Crystal & Symmetry & Case & Theory & Remark & Result \\
\hline
V12Al3Ge & Pmmm & - & r2SCAN-L & - & DOS near EF (about ±0.4 eV) 1.346 states/eV per atom \\
CrAu₁₂In₃ & P4/mmm & neutral Au monovacancy (site 4 of 5), supercell of 32 atoms & r2SCAN+rVV10 & - & DOS near EF (about ±0.4 eV) 0.352 states/eV per atom; spin polarization near EF 2.30 %; net μ_spin per cell 8.986 Bohr magnetons; largest on-site spin moment 4.025 Bohr magnetons \\
La₂AgGa₂ & C2/m & neutral La-on-Ag antisite, supercell of 30 atoms & r2SCAN+SOC & - & DOS near EF (about ±0.4 eV) 0.759 states/eV per atom \\
ordered La₄Ge₂.₅Sn₀.₅ & I-4 & - & DFT-HSE06 & - & DOS near EF (about ±0.4 eV) 0.313 states/eV per atom \\
MgRh₂ & Fd-3m & - & DFT-r2SCAN & - & DOS near EF (about ±0.4 eV) 0.935 states/eV per atom \\
Fe₁₁Si₅ & Pm-3m & - & optB88-vdW & - & DOS near EF (about ±0.4 eV) 0.775 states/eV per atom; spin polarization near EF 38.88 %; largest on-site spin moment 2.508 Bohr magnetons \\
PtIn₅ & Fmmm & Sn substitutional on In (site 2 of 3), sublattice concentration 1/20 & HISS & - & DOS near EF (about ±0.4 eV) 0.209 states/eV per atom \\
Fe₃CoSn₄ & Im-3m & - & OFR2 & not the ground state & DOS near EF (about ±0.4 eV) 0.999 states/eV per atom; spin polarization near EF -6.48 %; largest on-site spin moment 0.847 Bohr magnetons \\
Zr₅Te₆ & P-3m1 & Pb substitutional on Zr (site 4 of 4), sublattice concentration 1/15 & SG4 & - & DOS near EF (about ±0.4 eV) 0.622 states/eV per atom \\
Y5Ga2Sn & Fmmm & neutral Ga vacancy, 32-atom cell & DFT-PBEsol & doubtful: it relaxed to a cell whose proportions differ from the given one's by over 8% & DOS near EF (about ±0.4 eV) 1.117 states/eV per atom \\
MoReS₃Se & Pmm2 & Bi substitutional on Re (next to 4 S and 2 Se), sublattice concentration 1/4 & DFT-r2SCAN & - & DOS near EF (about ±0.4 eV) 0.361 states/eV per atom \\
Hf₂V₃Rh & R-3m & Zr substitutional on Hf, sublattice concentration 1/8 & optB88-vdW & doubtful: the average over energy may be far from the value at the Fermi level itself, and can even change the other way & DOS near EF (about ±0.4 eV) 0.955 states/eV per atom \\
ZrFe₄Al₈ & C2/m & neutral Fe-on-Al antisite (14-fold site), supercell of 26 atoms & DFT-PBEsol & doubtful: it relaxed to a cell whose proportions differ from the given one's by over 8% & DOS near EF (about ±0.4 eV) 0.606 states/eV per atom; spin polarization near EF -21.74 %; net μ_spin per cell 12.52 Bohr magnetons; largest on-site spin moment 2.408 Bohr magnetons \\
Mg₂RhNiSb₂ & C2/c & - & optB86b-vdW & - & DOS near EF (about ±0.4 eV) 0.572 states/eV per atom \\
Ta3RuSe8 & Cm & - & MS-PBEl & - & DOS near EF (about ±0.4 eV) 0.421 states/eV per atom \\
TaW₆Al & P4/mmm & - & BEEF-vdW & - & DOS near EF (about ±0.4 eV) 0.702 states/eV per atom \\